First-principles data

The (11-20) facet of LiNbO3-type LiReO3 (5.1 Å thin film) was studied in HSE06, where its mean density of states in a window of roughly ±0.2 eV centred on EF equals 0.231 states/eV per atom.

Within MS-B86bl, EuCd2Sb2 [P-3m1, No. 164] is found to have a mean density of states in a window of roughly ±0.2 eV centred on EF of 0.473 states/eV per atom, a spin polarization near the Fermi level of 93.34 % and a largest local magnetic moment (spin contribution) of 6.634 Bohr magnetons.

The (110) surface of Ba3SrCa2 [P4/mmm] (9.9 Å film) was studied in r²SCAN, where its mean density of states in a window of roughly ±0.2 eV centred on EF equals 1.559 states/eV per atom.

The (101) surface of Fe6Co2N [I4/mmm] (16.5 Å film) was studied in HSE06, where its mean density of states in a window of roughly ±0.2 eV centred on EF equals 0.157 states/eV per atom, its spin polarization near the Fermi level equals 22.67 % and its largest local magnetic moment (spin contribution) equals 3.211 Bohr magnetons.

Within GGA-PBEsol, the (100) facet of PuIr2Si2 [P4/nmm, No. 129] (8.2 Å thin film) (remark: not the ground state) is found to have a mean density of states in a window of roughly ±0.2 eV centred on EF of 2.101 states/eV per atom, a spin polarization near the Fermi level of 77.20 % and a largest local magnetic moment (spin contribution) of 4.995 Bohr magnetons.

Within SOGGA, the (100) surface of Cs3PtO4 [I4/mmm] (16.8 Å film) is found to have a mean density of states in a window of roughly ±0.2 eV centred on EF of 1.500 states/eV per atom.

Within r²SCAN+SOC, the (100) surface of YIrSi3 [I4mm] (8.3 Å film) is found to have a mean density of states in a window of roughly ±0.2 eV centred on EF of 0.387 states/eV per atom.

Within r²SCAN+SOC, the (100) facet of Ta3Mo5 [I4mm, No. 107] (4.5 Å thin film) is found to have a mean density of states in a window of roughly ±0.2 eV centred on EF of 1.177 states/eV per atom.

The (001) surface of Au6Ag5Cu [Immm] (6.1 Å film) was studied in GGA-PBEsol (remark: doubtful), where its mean density of states in a window of roughly ±0.2 eV centred on EF equals 0.356 states/eV per atom.

A (11-20) thin film of YScAu2Ga2 (about 9 Å thick, with copper in place of the outermost gold) was studied in GGA-PBEsol, where its mean density of states in a window of roughly ±0.2 eV centred on EF equals 0.689 states/eV per atom.

Within MS1, a free-standing 2D crystal of UNI [P4/nmm, No. 129] (1L) (remark: doubtful) is found to have a mean density of states in a window of roughly ±0.2 eV centred on EF of 0.960 states/eV per atom and a spin polarization near the Fermi level of 100 %.

The (010) facet of CuInGa3 [P2_1/m, No. 11] (7.8 Å thin film) was studied in BEEF-vdW, where its mean density of states in a window of roughly ±0.2 eV centred on EF equals 0.389 states/eV per atom.